DFT results

O-site vacancy in 5:1 Ga:Zn amorphous oxide (cation atomic ratio), mean over samples
functional: DD-PBE0 + transition-state theory with r2SCAN prefactors
remark: a learned potential made the glass; not checked against measurements
log10 of the defect's diffusivity in cm²/s (charge +2, at 100 °C): -24.1